Simulation summary

hexagonal CaCuP (space group P6_3/mmc), under uniaxial strain of -3% in the [0001] direction / LDA / average DOS within approximately ±0.2 eV of the Fermi level 0.126 states/eV per atom
orthorhombic Ag3In3Sb2 (space group Pmm2) / TPSS / average DOS within approximately ±0.2 eV of the Fermi level 0.400 states/eV per atom